{"compound": "L12 VPd₃", "system": "(1 1 1) surface plane", "method": "RPBE", "RPBE adsorption energy of H [eV]": -0.36, "RPBE adsorption energy of N [eV]": -0.14, "RPBE adsorption energy of H relative to that of N [eV]": -0.227}